{"formula": "GeSi5N8", "sg": "Pm", "case": "+1.5% biaxial strain in the (001) plane", "xc": "GFN1-xTB (tight binding)", "calculated minimum direct band gap [eV]": 3.957}
{"formula": "CoSi (cobalt monosilicide)", "sg": "P6₃/mmc", "xc": "TPSS", "N(E) within ~0.2 eV of EF [states/eV per atom]": 0.486}
{"formula": "Sn3GeSi2N8", "sg": "C2", "xc": "PET-OMAD-S (machine-learned potential)", "remark": "without LO-TO splitting", "ω_max(Γ) [cm^-1]": 903}
{"formula": "TlI", "case": "sheet, +3% biaxial strain in its plane", "xc": "PBEsol", "valence band maximum below the vacuum level [eV]": 5.4}
{"formula": "MoReS₄", "case": "two-dimensional crystal, under an in-plane biaxial strain of +1.6%", "xc": "PET-OMAD-S (machine-learned potential)", "remark": "without LO-TO splitting", "ω_max(Γ) [cm^-1]": 405}
{"formula": "Fe3Co2Mn", "sg": "P4/mmm", "xc": "optB88-vdW", "magnetic moment per atom [μ_B/atom]": 2.0}
{"formula": "clinopyroxene MgGeO3", "sg": "C2/c", "measured": "MgGeO3 (phase not stated): formation enthalpy = -1208.3 kJ/mol (298 K)", "xc": "r2SCAN", "remark": "doubtful: it includes the strain energy of another functional's geometry", "formation enthalpy [eV/atom]": -2.4}
{"formula": "MgCoO2", "sg": "Pmn21", "case": "+2% biaxial strain in the (010) plane", "xc": "PET-OMat-S (machine-learned potential)", "mean atomic volume [Å3/atom]": 12}